Calculated properties

At the r2SCAN+rVV10 level, RbBaAs3 (space group C2/m) shows a per-atom electron population of the occupied Rb(4p) states of 6.0, a normalized first moment of the occupied Rb 4p projected density of states about the VBM of -12.33 eV, a per-atom electron population of the occupied Ba(5p) states of 6.0, a normalized first moment of the occupied Ba 5p projected density of states about the VBM of -13.69 eV, a per-atom electron population of the occupied As(4s) states of 1.7 and a normalized first moment of the occupied As 4s projected density of states about the VBM of -10.69 eV.
At the r2SCAN+rVV10 level, Ba5As2OSe (space group Cmc21, #36) shows a per-atom electron population of the occupied O(2p) states of 5.2, a normalized first moment of the occupied O 2p projected density of states about the VBM of -2.96 eV, a per-atom electron population of the occupied Se(4p) states of 5.3 and a normalized first moment of the occupied Se 4p projected density of states about the VBM of -2.61 eV.
At the r²SCAN level, BeCaB14 (space group Imma, #74) shows a per-atom electron population of the occupied B(2p) states of 2.4 and a normalized first moment of the occupied B 2p projected density of states about the VBM of -4.91 eV.
At the r²SCAN level, Mo3ThRb2O12 (space group C2/c, #15) shows a per-atom electron population of the occupied Rb(4p) states of 6.0, a normalized first moment of the occupied Rb 4p projected density of states about the VBM of -7.75 eV, a per-atom electron population of the occupied Th(6d) states of 1.3, a normalized first moment of the occupied Th 6d projected density of states about the VBM of -3.12 eV, a per-atom electron population of the occupied Th(5f) states of 0.6 and a normalized first moment of the occupied Th 5f projected density of states about the VBM of -1.94 eV.
At the r²SCAN level, NaBiS2O8 (space group P21/m, #11) shows a per-atom electron population of the occupied O(2p) states of 4.9 and a normalized first moment of the occupied O 2p projected density of states about the VBM of -2.80 eV.
At the r²SCAN level, Cu10La12O31 (space group C2, #5) shows a per-atom electron population of the occupied O(2p) states of 4.8 and a band center ε_2p − E_F of occupied O states of -2.83 eV.
At the r2SCAN+rVV10 level, AcBr2F (space group R3m, #160) shows a per-atom electron population of the occupied Ac(6d) states of 1.1, a normalized first moment of the occupied Ac 6d projected density of states about the VBM of -2.35 eV, a per-atom electron population of the occupied Ac(5f) states of 0.4, a normalized first moment of the occupied Ac 5f projected density of states about the VBM of -2.03 eV, a per-atom electron population of the occupied Br(4p) states of 5.3 and a normalized first moment of the occupied Br 4p projected density of states about the VBM of -1.06 eV.
According to r²SCAN, Bi2CoHf6 (space group P-62m, #189) has a per-atom electron population of the occupied Bi(6p) states of 3.6 and a band center ε_6p − E_F of occupied Bi states of -3.87 eV.
According to r²SCAN, AgGaCr2O8·2H2O (space group P-1, #2) has a per-atom electron population of the occupied Ag(4d) states of 9.8, a normalized first moment of the occupied Ag 4d projected density of states about the VBM of -1.36 eV, a per-atom electron population of the occupied Ga(4s) states of 0.5, a normalized first moment of the occupied Ga 4s projected density of states about the VBM of -7.88 eV, a per-atom electron population of the occupied Ga(4p) states of 0.7 and a normalized first moment of the occupied Ga 4p projected density of states about the VBM of -5.70 eV.
At the r²SCAN level, Y4Te4O26S4 (space group P-1, #2) shows a per-atom electron population of the occupied S(3p) states of 1.2, a normalized first moment of the occupied S 3p projected density of states about the VBM of -6.28 eV, a per-atom electron population of the occupied O(2p) states of 4.9 and a normalized first moment of the occupied O 2p projected density of states about the VBM of -2.53 eV.
At the r2SCAN+rVV10 level, SnMnCu2TeSe3 (space group Cm, #8) shows a per-atom electron population of the occupied Cu(3d) states of 9.8, a normalized first moment of the occupied Cu 3d projected density of states about the VBM of -2.05 eV, a per-atom electron population of the occupied Mn(3d) states of 5.3, a normalized first moment of the occupied Mn 3d projected density of states about the VBM of -3.44 eV, a per-atom electron population of the occupied Sn(5s) states of 1.4 and a normalized first moment of the occupied Sn 5s projected density of states about the VBM of -8.43 eV.
At the r²SCAN level, Y4InCBi (space group Cmcm, #63) shows a per-atom electron population of the occupied Y(4d) states of 1.9, a per-atom electron population of the occupied In(5s) states of 1.2, a band center ε_5s − E_F of occupied In states of -5.61 eV, a per-atom electron population of the occupied In(5p) states of 2.7, a band center ε_5p − E_F of occupied In states of -1.33 eV and a per-atom electron population of the occupied C(2p) states of 3.3.
According to r²SCAN, Ga2Co5Y2 (space group R-3m, #166) has a per-atom electron population of the occupied Ga(4p) states of 2.5 and a band center ε_4p − E_F of occupied Ga states of -3.39 eV.
According to r2SCAN+rVV10, La5GeBi4 (space group I4/m, #87) has a per-atom electron population of the occupied La(5d) states of 2.0, a per-atom electron population of the occupied La(4f) states of 0.1, a band center ε_4f − E_F of occupied La states of -0.80 eV, a per-atom electron population of the occupied Ge(4s) states of 1.5, a band center ε_4s − E_F of occupied Ge states of -7.00 eV and a per-atom electron population of the occupied Ge(4p) states of 3.1.
At the r2SCAN+U level, AlScNiO4 (space group Imma, #74) shows a per-atom electron population of the occupied O(2p) states of 5.1 and a normalized first moment of the occupied O 2p projected density of states about the VBM of -3.06 eV.
According to r²SCAN, K3TlF6 (space group P21/c) has a per-atom electron population of the occupied F(2p) states of 5.7 and a normalized first moment of the occupied F 2p projected density of states about the VBM of -0.95 eV.